At the PBEsol ΔSCF on r²SCAN+rVV10 geometries level, a surface Ti atom (bonded to 5 N, and to O of the adsorbate; 0.3 Å above the adsorbate-free surface's top heavy atom; one of 4 alike) beside intact adsorbed RuO4 on clean TiN(100) (coverage 0.86 per nm²) (remark: its lab check passed, but had no case like this; partly dissociated, with a bond stretched by over 18%; its calibration, in a metal, may not carry over) shows a core-level Ti 2p3/2 binding energy (from the Fermi level, calibrated to one measured line) of 455.16 eV. According to RPBE ΔSCF on r²SCAN+rVV10 geometries, a surface Ti atom (bonded to H and 8 Si; level with the adsorbate-free surface's top heavy atom) beside adsorbed atomic H on bare, unpassivated (001) surface of the C54 polymorph of TiSi2 (coverage 0.64 per nm²) (remark: its lab check passed, but had no case like this; the thin slab distorts; the surface is metastable, as it has a lower form; its calibration, in a metal, may not carry over) has a core-level Ti 2p3/2 binding energy (from the Fermi level, calibrated to one measured line) of 453.86 eV.